First-principles data

| Compound | Case | Method | Remark | Thermochemical threshold at 0 K [eV] |
|---|---|---|---|---|
| gas-phase dissociative ionization e⁻ + ZnEt(OMe) → Zn(OMe) + C2H5⁺ + 2 e⁻ | - | B2GP-PLYP-D3(BJ)//ωB97X-D3(BJ) | not checked against measurements | 10.98 |
| F⁻ + CF3CFBr⁺ ion-pair channel of gas-phase C2F5Br under electron impact | parent molecule: bromopentafluoroethane | B2GP-PLYP-D3(BJ)//ωB97X-D3(BJ) | not checked against measurements | 10.29 |
| gas-phase dissociative electron attachment e⁻ + GaMe2(iPr) → GaMe2⁻ + iPr | - | PBE0-D3(BJ)//ωB97X-D3(BJ) | not checked against measurements | 1.78 |
| gas-phase ion-pair formation e⁻ + Fe(CO)3(CNMe) → Fe(CO)3⁺ + CNMe⁻ (as loosely held pieces) + e⁻ | CNMe: methyl isocyanide | r²SCAN-D4//ωB97X-D3(BJ) | not checked against measurements; a ground state's spin is unsure | 9.77 |
| gas-phase dissociative ionization e⁻ + ZnEt2(py) → ZnEt2⁺ + pyridine + 2 e⁻ | py: pyridine | PBE0-D3(BJ)//ωB97X-D3(BJ) | not checked against measurements | 8.32 |
| the gas-phase dissociative ionization e⁻ + ZnEt(OtBu) → ZnEt⁺ + OtBu + 2 e⁻ | - | B2GP-PLYP-D3(BJ)//ωB97X-D3(BJ) | not checked against measurements | 10.78 |
| gas-phase dissociative ionization e⁻ + TiCl(OEt) → Ti(OEt) + Cl⁺ + 2 e⁻ | - | CCSD(T)//ωB97X-D3(BJ) | not checked against measurements; a ground state's spin is unsure | 18.36 |
| gas-phase dissociative ionization e⁻ + GeMe3Et → GeMe3 + C2H5⁺ + 2 e⁻ | - | PBE0-D3(BJ)//ωB97X-D3(BJ) | not checked against measurements | 11.31 |
| loss of O⁻ from MnOCl2 on gas-phase electron attachment to leave neutral MnCl2 | - | PBE0-D3(BJ)//ωB97X-D3(BJ) | not checked against measurements | 0.92 |
| gas-phase DI channel e⁻ + CF3OCHF2 → 2e⁻ + CF3OCHF⁺ + F | parent molecule: difluoromethyl trifluoromethyl ether | B2GP-PLYP-D3(BJ)//ωB97X-D3(BJ) | this method's mean absolute error is over its lab check's limit | 13.04 |
| gas-phase DEA channel Li(allyl) + e⁻ → allyl⁻ + Li | - | r²SCAN-D4//ωB97X-D3(BJ) | not checked against measurements | 1.63 |
| the gas-phase dissociative ionization e⁻ + Ta(OEt)2 → Ta(OEt)⁺ + OEt + 2 e⁻ | - | r²SCAN-D4//ωB97X-D3(BJ) | not checked against measurements; a ground state's spin is unsure; a structure keeps a stray imaginary mode | 11.61 |
| the gas-phase dissociative electron attachment e⁻ + SnMe3Br → SnMe3⁻ + Br | - | r²SCAN-D4//ωB97X-D3(BJ) | not checked against measurements | 2.18 |
| gas-phase dissociative ionization e⁻ + BH3(OMe2) → BH2(OMe2) + H⁺ + 2 e⁻ | - | B2GP-PLYP-D3(BJ)//ωB97X-D3(BJ) | not checked against measurements | 17.85 |
| gas-phase dissociative electron attachment e⁻ + GaMe2(hfac) → GaMe(hfac) + CH3⁻ | hfac: hexafluoroacetylacetonato | B2GP-PLYP-D3(BJ)//ωB97X-D3(BJ) | not checked against measurements | 3.05 |
| gas-phase ion-pair formation e⁻ + MoO2Cl2(py) → MoO2Cl(py)⁺ + Cl⁻ + e⁻ | py: pyridine | PBE0-D3(BJ)//ωB97X-D3(BJ) | not checked against measurements | 6.62 |